r2SCAN predicts that In3Mg2Li in Cmmm, no. 65 has a unscreened plasma energy of free electrons of 7.99 eV, a least unscreened plasma energy over polarisations of 7.40 eV, a lowest plasmon of 11.44 eV, a plasmonic quality −ε1/ε2 at 633 nm of 0.91, a sunlight absorbed by an opaque piece of 20 % and a daylight through a 10 nm film of 21 %. r²SCAN+rVV10 gives Pt3Cs2Se4 in Fmmm, no. 69 a mean Bader charge (Cs) of 0.80 e, a mean Bader charge (Pt) of -0.07 e and a mean Bader charge (Se) of -0.34 e. r²SCAN+rVV10 predicts that GaAg2SbSe4 in I-4, no. 82 has an electron mass (in the ab plane) of 0.66 m_e and an electron mass (along c) of 0.42 m_e. r2SCAN gives IrSrSiN in P4/nmm, no. 129 a field gradient Vzz (N) of -0.25 ×10²¹ V/m², a field gradient's asymmetry (N) of 0.00, a quadrupole coupling size (N) of 0.124 MHz and a highest NQR line (N) of 0.093 MHz. r2SCAN predicts that ordered Ta0.25Nb0.75Cr2 in P3m1, no. 156 has a shear modulus of 74.1 GPa, a Young's modulus of 202 GPa, a Poisson ratio of 0.36, a density of 8.80 g/cm³, a hydrostatic bulk modulus of 247 GPa and a universal anisotropy index of 0.18. r²SCAN+rVV10 predicts that BiRbPo2 in R-3m, no. 166 has a calculated band gap of 0.74 eV. r2SCAN predicts that Zn2Pd2LaCa in P-3m1, no. 164 (remark: elastically unstable) has a density of 6.62 g/cm³. r2SCAN gives hexagonal close-packed samarium a states at the Fermi level per eV per atom of its element (Sm 5d) of 1.10. r²SCAN+rVV10 gives V2CSe2 in P-3m1, no. 164 a mean Bader charge (V) of 1.46 e, a mean Bader charge (C) of -1.76 e and a mean Bader charge (Se) of -0.58 e. r²SCAN+rVV10 predicts that Mo3Cs2As3 in P-6m2, no. 187 has a reflectance (450 nm) of 42 %, a reflectance (550 nm) of 41 %, a reflectance (633 nm) of 41 % and a reflectance (650 nm) of 39 %. r2SCAN gives KHgZnF6 in P-31c a magnetisation of 0.077 T and a spin polarisation at Fermi level of -100 %. r2SCAN predicts that Li3CuO3 in P42/mnm has an electron mass (in the ab plane) of 1.2 m_e and an electron mass (along c) of 5.9 m_e.